Compound	Space group	System	Theory	Result	experiment
Ti4Nb2Mn6Ge	R-3m	-	DFT (r2SCAN)	modulus of rigidity (G) 86 GPa; modulus of elasticity in tension 203 GPa	-
ZrTiO3	Cc	-	r²SCAN+U	calculated band gap 0.68 eV	-
MoP2O6	P21/m	-	DFT (r2SCAN)	ρ_calc 3.28 g cm⁻³; formation energy with respect to competing phases 91 meV atom⁻¹; cohesive energy per atom 5.34 eV/atom	-
Ti3Ru2Ir3Si2O20	Cmm2	-	r²SCAN+U	ρ_calc 7.22 g cm⁻³; formation energy with respect to competing phases 66 meV atom⁻¹; density of states at the Fermi level 0.18 per eV per atom	-
Nb3CrGaN	P213	double counting: fixed, bands: r2scan, kelvin: 600	r²SCAN+DMFT at 600 K with a fixed double counting	DMFT magnetic-ion character of the band-edge states (lesser of the two edge values, 0 if there is no gap or a broad band defines it) 0.00 %	-
orthorhombic MnCoSi	Pnma	-	DFT (r2SCAN)	enthalpy of formation -0.46 eV/atom	-
K2CoO3	Cmce	-	DFT (r2SCAN)	bulk modulus K 41 GPa	-
Co2B	Cmcm	-	DFT (r2SCAN)	ρ_calc 8.04 g cm⁻³; formation energy with respect to competing phases 112 meV atom⁻¹; cohesive energy per atom 5.29 eV/atom; density of states at the Fermi level 0.60 per eV per atom	Co2B (I4/mcm): density 8100 kg/m³